First-principles data

crystal; space group; system; functional; result
Al2InScO6; R3; +1% biaxial strain in the (11-20) plane; RPBE; volume 11 Å³ per atom
cassiterite (stannic oxide); -; +1.2% biaxial strain in the (001) plane; rigid-ion Morse (force field); lowest optical phonon at the zone centre (negative if imaginary) 169.2 cm⁻¹
TaSiAs; P4/nmm; +0.5% biaxial strain in the (001) plane; DFT-PBEsol; "density of states within about 0.2 eV of the Fermi level 0.258 states/eV per atom; energy relative to the unstrained cell 0.860 meV/atom; mean in-plane stress, positive in tension 1.781 GPa"
ScInAlN3; I4mm; +1% uniaxial strain along [110]; rSCAN; theoretical band gap 1.2 eV